DFT results

Within DFT (PBE), tetrataenite (FeNi) (remark: doubtful: it includes the strain energy of another functional's geometry) is found to have an energy of mixing from Fe and Ni in the Fm-3m structure of -144.5 meV/atom.